Computed values

compound	space group	functional	average effective mass of holes [m_0]
AlGa₃O₆	R-3	r2SCAN+rVV10, averaged at 300 K	2.29
Be₂HgS₃	Fdd2	r2SCAN+rVV10, averaged at 300 K	1.04
Cd₃MgS₄	P-43m	r2SCAN, averaged at 300 K, over all directions	1.06
AgTbTe₂	P-42₁m	r2SCAN, averaged at 300 K, over all directions	0.46
AlAgTeS	Cc	r2SCAN+rVV10, without spin-orbit coupling, averaged at 300 K, over all directions	0.67
CoC2N4H2	Pnnm	r2SCAN+rVV10, without spin-orbit coupling, averaged at 300 K, over all directions	3.79
YAs15O24	Pm	r2SCAN, averaged at 300 K, over all directions	19.48
BaCdPF	P4/nmm	r2SCAN+rVV10, without spin-orbit coupling, averaged at 300 K, over all directions	0.62